Q: What does HSE06 give for Zr6RuTeSe (P-6)?
A: The electronic density of states near the Fermi level (within about 0.4 eV) is 0.560 states/eV per atom, the arithmetic mean of the Voigt and Reuss shear moduli is 66.72 GPa, the VRH Young's modulus is 170.5 GPa, the ω_max(Γ) of the simulation cell is 231.8 1/cm, the mixing enthalpy with respect to P-62m Zr6RuTe2 and P-62m Zr6RuSe2 is 0.352 meV atom⁻¹ and the VRH Poisson's ratio is 0.278.

Task: estimate the r2SCAN+rVV10 result for a 2D form of SiSb2Te4 (R-3m) (2 layers).
Answer: harmonic mean of the directional hole effective masses 0.151 m_0